{"formula": "bare C54-TiSi2(001) slab", "case": "reaction MoO2Cl2 → MoOCl2* + O* at a full inhibitor layer of pyridine (bound by pyridine → C5H4N* + H*; 3.8 per nm²), cell footprint 1.57 nm²", "xc": "rev-vdW-DF2//r2SCAN+rVV10", "remark": "not checked against measurements; the slab has a lower form", "reaction energy (from the separated reactants to the adsorbed products) [eV]": -1.88}
{"formula": "W/Mo(2 ML)/W heterostructure with all layers bcc (110)", "case": "bottom-up, ≤ 0.4% lattice strain, aligned close-packed directions", "xc": "PBEsol + spin-orbit coupling + Landauer transport", "remark": "the same calculation in r2SCAN missed its lab check on sharp joins of pure metals; an idealized interface", "specific resistance [fΩ m²]": 0.274, "mean electron reflection probability [%]": 17.0, "Landauer conductance per area [×10¹⁵ S/m²]": 0.6181}
{"formula": "zinc-blende gallium monoarsenide", "sg": "F-43m", "case": "molybdenum interstitial (Mo_{i}), uncharged defects, concentration 1×10^20 cm^-3", "xc": "HSE06 (partly with r2SCAN force constants) + T-matrix and Boltzmann transport", "remark": "the same calculation in r2SCAN missed its lab check; from a small supercell, whose images affect the defect strongly", "lattice thermal conductivity at 300 K (free paths limited by boundaries to 20 nm) [W/(m K)]": 5.09, "lattice thermal conductivity at 300 K (free paths limited by boundaries to 100 nm) [W/(m K)]": 9.25, "lattice thermal conductivity at 300 K (free paths limited by boundaries to 1000 nm) [W/(m K)]": 15.8}
{"formula": "a-InGaZnO4 at a low density of 4.75 g/cm³", "case": "Ga atom (bonded to 4 O; 3.72 Å from the defect) at interstitial H (charge -1; as a hydroxyl; nearest metals In at 2.7 Å, In at 2.8 Å, In at 2.8 Å, Ga at 2.8 Å and Ga at 2.9 Å)", "xc": "LAK on r2SCAN geometries", "remark": "such values missed their lab check; a learned potential made the glass; it may ionize in a larger cell; metals trap two of the electrons, and in HSE06 such forms are almost never as stable as charge +1; includes a lasting rearrangement of the glass", "quadrupole coupling C_Q of ⁷¹Ga [MHz]": 15.8}
{"formula": "clean Ru(0001)", "case": "reaction RuCp2 → C10H9Ru* + H* (by C-H scission; RuCp2 = bis(cyclopentadienyl)ruthenium) at a full inhibitor layer of butylphosphonic acid (bound by BuPO3H2 → PC4H10O3* + ½ H2; 5.7 per nm²), less one molecule per cell,, 1.57 nm² surface unit cell, gas-phase pressure of 10 Pa", "xc": "transition-state theory on optB88-vdW//r2SCAN+rVV10", "remark": "not checked against measurements; an unconfirmed saddle; the reference layer relaxed to a lower form; the top may be a constrained point on the way into the layer; with estimated vibrations", "Arrhenius activation energy of the reaction from the adsorbed state (250 °C) [eV]": 1.79, "log10 of the rate constant of the reaction from the adsorbed state in s⁻¹ (250 °C)": -5.2, "log10 of the reverse rate constant in s⁻¹ (250 °C)": 10.4, "log10 of the reaction probability per collision (250 °C)": -16.3}
{"formula": "4H-carborundum", "case": "boron-carbon pair (B_{Si}–C_{i}), 4H polytype, charge +1, on the Si site with 4 C at 1.88 to 1.89 Å, atom: Si with 4 C at 1.88 to 2.03 Å, 3.1 Å from the defect", "xc": "HSE06 ΔSCF on r2SCAN geometries", "remark": "such values missed their lab check; the frozen core may make Si's shifts 10 to 20% too large", "core-level Si 2p binding-energy shift (relative to the same site in the perfect crystal) [eV]": 0.65, "core-level Si 2p binding-energy shift (relative to the mean over Si's sites in the perfect crystal) [eV]": 0.67}
{"formula": "SiCl3I adsorbate on Si-terminated RhSi(011) with the MnP structure (lattice axes b < a < c)", "xc": "detailed balance with unit sticking on rev-vdW-DF2", "remark": "this method missed its lab check on binding energies", "log10 of the desorption rate constant in s⁻¹ (200 °C)": 10.1, "log10 of the desorption rate constant in s⁻¹ (300 °C)": 11.1, "log10 of the desorption rate constant in s⁻¹ (400 °C)": 11.8}
{"formula": "polar tetragonal (P4mm) PbTiO3(001) slab between the (001) faces of two short-circuited platinum electrodes", "case": "9 cation planes thick, ending in PbO, fcc Pt strained to fit the film, abrupt single-domain model, planes counted from the interface that the polarization points away from", "xc": "r2SCAN+rVV10", "remark": "not checked against measurements", "out-of-plane polar cation-anion offset in cation plane 7 [Å]": 0.43, "out-of-plane polar cation-anion offset in cation plane 8 [Å]": 0.32, "out-of-plane polar cation-anion offset in cation plane 9 [Å]": 0.45}
{"formula": "silicon (100) surface in the 2×1 reconstruction with one chlorine atom at each end of every dimer", "case": "etch step (*Ge)(*Si)(*SiCl)SiCl + HCl(g) → (*Si)(*SiCl)SiCl2 + *GeH (HCl breaking the Si-Ge back bond; Ge in place of one of the site's Si neighbours), computational cell spanning 1.18 nm² in the surface plane", "xc": "transition-state theory on rev-vdW-DF2//r2SCAN+rVV10", "remark": "r2SCAN+rVV10 missed its lab check on barriers", "log10 of the rate of crossing the barrier in s⁻¹ (from the gas at 1 Torr, per free site, 25 °C)": -19.8, "log10 of the rate of crossing the barrier in s⁻¹ (from the gas at 1 Torr, per free site, 250 °C)": -10.1, "log10 of the rate of crossing the barrier in s⁻¹ (from the gas at 1 Torr, per free site, 600 °C)": -4.8, "log10 of the rate constant of crossing the barrier in s⁻¹ (from the adsorbed state, 25 °C)": -13.5}
{"formula": "bare W(110)", "case": "MoO2Cl2 adsorbed on a full inhibitor layer of bis(dimethylamino)dimethylsilane (bound by SiMe2(NMe2)2 → SiC4H12N* + C2H6N*; 1.3 per nm²), 1.48 nm² cell, gas at 10 Pa", "xc": "transition-state theory on optB88-vdW//r2SCAN+rVV10", "remark": "not checked against measurements; with estimated vibrations", "log10 of the equilibrium fractional coverage by the intact molecule, ignoring reactions (400 °C)": 0.0}
{"formula": "the gas-phase dissociative electron attachment e⁻ + W(CO)4(NCMe) → W(CO)3(NCMe)⁻ + CO", "case": "NCMe: acetonitrile", "xc": "r2SCAN-D4//ωB97X-D3(BJ)", "remark": "not checked against measurements", "thermochemical threshold energy at 0 K [eV]": 0.26}
{"formula": "aqueous [GeCl2(OH)2(H2O)] complex", "case": "trigonal-bipyramidal geometry, singlet state", "xc": "ωB97M-V/SMD//B3LYP-D4 with 12 explicit outer waters", "total intrinsic atomic orbital charge on the outer waters [e]": 0.18}
{"formula": "gas-phase reaction Al(CH3)3 → Al(CH2)(CH3) + CH4", "xc": "transition-state theory on ωB97M(2)//PBE0-D3(BJ) with Lindemann falloff", "remark": "the same calculation in ωB97M-V missed its lab check on main-group rates", "log10 of the rate constant in s⁻¹ (300 °C, in 100 Pa of N2)": -17.0}
{"formula": "β-Ga2O3", "sg": "C2/m", "case": "Na on Ga's site, octahedral Ga site, charge -2, no free-carrier scattering, 1e20 defects/cm³, axes b < c < a", "xc": "PBEsol (partly with r2SCAN force constants) + T-matrix and Boltzmann transport", "remark": "the same calculation in r2SCAN missed its lab check on dopants that give free carriers; the defect's scattering is probably a little low", "lattice thermal conductivity at 300 K (along a) [W/(m K)]": 11.4, "lattice thermal conductivity at 300 K (along b) [W/(m K)]": 18.4, "lattice thermal conductivity at 300 K (perpendicular to a and b) [W/(m K)]": 15.1}
{"formula": "a-Al2O3 with a surface OH coverage of 7.2 per nm²", "case": "reaction [C6H6N]* + WCl5 → Cl* + [C6H6N]WCl4 at a full inhibitor layer of aniline (bound by aniline + OH* → C6H6N* + H2O; 4.5 per nm²), less one molecule per cell,, 1.11 nm² surface unit cell, gas-phase pressure of 10 Pa", "xc": "transition-state theory on optB88-vdW//r2SCAN+rVV10", "remark": "not checked against measurements; one patch of a glass that a learned potential made; the slab has a lower form; with estimated vibrations", "log10 of the net rate per site in s⁻¹, ignoring competing reactions (250 °C)": -0.4, "log10 of the net rate per site in s⁻¹, ignoring competing reactions (400 °C)": -0.8, "log10 of the net rate per site in s⁻¹, ignoring competing reactions (550 °C)": -1.0}
{"formula": "chd adsorbed on Mo/N-terminated β-Mo2N(001)", "case": "chd: 1,3-cyclohexadiene", "xc": "optB88-vdW//rev-vdW-DF2", "remark": "the same calculation in rev-vdW-DF2 missed its lab check on binding energies", "harmonic free energy of adsorption at 10 Pa (200 °C) [eV]": -1.28, "harmonic free energy of adsorption at 10 Pa (300 °C) [eV]": -0.99, "harmonic free energy of adsorption at 10 Pa (400 °C) [eV]": -0.70}
{"formula": "single tungsten atom on the (111) face of gold", "xc": "PBEsol", "remark": "the same calculation in r2SCAN+rVV10 missed its lab check on metal adatoms; the adatom is metastable, as it's lower once it enters or rearranges the surface", "adsorption energy from the free atom (negative if bound) [eV]": -3.629}
{"formula": "Cl loss from PtCl(CO)⁺ to give Pt(CO)⁺ in the gas phase", "xc": "ωB97M-V//ωB97X-D3(BJ)", "remark": "not checked against measurements", "dissociation energy at 0 K [eV]": 2.29}
{"formula": "amorphous In-Ga-Zn-O (In:Ga:Zn = 1:2:1)", "case": "Ga atom (bonded to 4 O; 3.33 Å from the defect) at an O vacancy (charge 0; the missing O was bonded to 2 Ga and 1 Zn; nearest metals Zn at 1.6 Å, Ga at 1.6 Å, Ga at 1.6 Å, Ga at 3.1 Å and Ga at 3.3 Å)", "xc": "LAK on r2SCAN geometries", "remark": "such values missed their lab check; a learned potential made the glass", "quadrupole coupling C_Q of ⁷¹Ga [MHz]": -7.8}
{"formula": "H–P bond scission of PH* to H* + P* over the Si termination of CoSi2(111)", "xc": "rev-vdW-DF2", "remark": "this method missed its lab check", "activation barrier from the adsorbed reactant [eV]": 0.62}
{"formula": "amorphous In-Ga-Zn-O (In:Ga:Zn = 10:1:1)", "case": "Zn atom (bonded to 5 O; 3.46 Å from the defect) at interstitial H (charge -1; as H on metal; nearest metals In at 1.8 Å, In at 1.9 Å, Ga at 3.1 Å, Ga at 3.3 Å and In at 3.3 Å)", "xc": "r²SCAN", "remark": "such values missed their lab check; a learned potential made the glass; usually not the lowest form at this charge; includes a lasting rearrangement of the glass", "quadrupole coupling C_Q of ⁶⁷Zn [MHz]": 13.9, "field-gradient asymmetry η": 0.25}
{"formula": "amorphous In-Ga oxide (In:Ga = 2:1)", "case": "In atom (neighbours O at 2.15, 2.21, 2.24, 2.34, 2.35 and 2.57 Å; H at 1.81 Å; nearest metal In at 2.89 Å; 1.81 Å from the defect) at interstitial H (charge -1; as H on metal; nearest metals In at 1.8 Å, In at 2.2 Å, In at 2.5 Å, In at 3.0 Å and In at 3.2 Å)", "xc": "LAK ΔSCF on r2SCAN geometries", "remark": "not checked against measurements; a learned potential made the glass; usually not the lowest form at this charge; includes a lasting rearrangement of the glass; without the cell's charged background, about 0.2 eV higher per unit of positive charge", "core-level In 3d binding-energy shift (relative to its element's mean in the defect-free film) [eV]": 0.20}
{"formula": "the gas-phase silylation Ta((CH3)3CN)(N(CH3)2)3 + Si2H6 → Ta((CH3)3CN)(N(CH3)2)2(SiH3) + SiH3N(CH3)2", "xc": "transition-state theory with Eckart tunneling on ωB97M-V//ωB97X-D3(BJ)", "remark": "not checked against measurements", "log10 of the rate constant in cm³ molecule⁻¹ s⁻¹ (100 °C, high-pressure limit)": -24.4, "log10 of the rate constant in cm³ molecule⁻¹ s⁻¹ (200 °C, high-pressure limit)": -22.6, "log10 of the rate constant in cm³ molecule⁻¹ s⁻¹ (300 °C, high-pressure limit)": -21.5, "log10 of the rate constant in cm³ molecule⁻¹ s⁻¹ (400 °C, high-pressure limit)": -20.6}
{"formula": "one Al atom on free-standing pristine monolayer 1H-MoS2", "case": "at the transition state for passing through", "xc": "r2SCAN+rVV10", "distance from the sheet's mid-plane [Å]": 0.25, "Bader charge of Al [e]": 2.32, "Hirshfeld moment of Al [μB]": 0.06, "net spin moment [μB]": 1, "shortest Al-Mo distance [Å]": 2.27, "shortest Al-S distance [Å]": 2.28}